Calculated properties

| Formula | Symmetry | System | Method | Remark | Energy of substitution [eV] |
|---|---|---|---|---|---|
| A15-type V3Ge | - | Cu_{V}, 1 in every 24 substituted | DFT (r2SCAN) | - | 0.62 |
| CaGeO3 wollastonite | P-1 | Cu substituting for Ge (site 2 of 3), 1 in 6 | DFT (r2SCAN) | - | 6.26 |
| Mg2Cd3HgS6 | Cm | Bi substituting for S (next to 3 Cd and 1 Mg), 1 in 18 | SevenNet-l3i5 (machine-learned potential) | - | 2.78 |
| 4H-zinc sulfide | - | Ge_{Zn} (site 2 of 2), 1 in every 16 substituted | DFT (r2SCAN) | - | 2.80 |
| orthorhombic BaMg2Ga6 | #71 | Sr_{Ba}, 1 in every 4 substituted | SOGGA | doubtful: it includes the strain energy of another functional's geometry | 0.10 |
| cubic ScIrRh6 | #225 | Lu_{Sc}, 1 in every 4 substituted | optB88-vdW | doubtful: it includes the strain energy of another functional's geometry | 0.45 |
| C40 chromium disilicide | #180 | Be_{Si}, 1 in every 18 substituted | DFT-PBEsol | doubtful | 0.25 |
| tetragonal RbCo2Se2 | #139 | Te_{Se}, 1 in every 10 substituted | DFT (LDA) | doubtful: it includes the strain energy of another functional's geometry | 0.71 |
| hexagonal Nb3Te4 | #176 | Br_{Te} (6-fold site), 1 in every 16 substituted | WC | doubtful: it includes the strain energy of another functional's geometry | -0.10 |
| orthorhombic Ba3InSe4Br | #69 | S_{Br}, 1 in every 4 substituted | DFT-PBEsol | - | 2.27 |
| monoclinic Ta3WS7Se | #8 | N_{S} (site 6 of 7), 1 in every 21 substituted | PET-OMAD-S (machine-learned potential) | doubtful: it includes the strain energy of another functional's geometry | 1.27 |
| monoclinic GaB2P3 | #8 | As_{P} (site 2 of 6), 1 in every 12 substituted | hybrid DFT (HSE06) | doubtful: it includes the strain energy of another functional's geometry | 0.49 |